xenon difluoride (XeF2) in I4/mmm; r2SCAN+D3(BJ); cell volume per atom: 20.9 Å^3/atom